{"compound": "BaIr2In5", "space_group": "Immm", "system": "(100) surface, 4.3 Å film", "method": "CHGNet 0.3.0 (machine-learned potential)", "γ_surf [J m⁻²]": 0.43}